According to HSE06+D3(BJ), TiSe₂ in P6₃mc (+0.8% biaxial strain in the (0001) plane) (remark: without LO-TO splitting) has a highest phonon wavenumber at q = 0 (without LO–TO splitting) of 346 cm^-1.